crystal; symmetry; theory; volume [A^3/atom]
CaLa2Rh4Ga3; No. 115; r2SCAN meta-GGA; 20.0
K2CaP2O6; C2/m; r2SCAN meta-GGA; 14.8
Pt12ZnSn3; P4/mmm; r2SCAN meta-GGA; 15.9
CaBe13; Fm-3c; r2SCAN meta-GGA; 9.6
RhPd2Bi4; C2/m; r2SCAN meta-GGA; 24.0
Cs3NaW2O8; P-3m1; r2SCAN meta-GGA; 20.7
ErMnSn2; Pbam; r2SCAN meta-GGA; 22.6
ScAu5; No. 189; r2SCAN meta-GGA; 17.9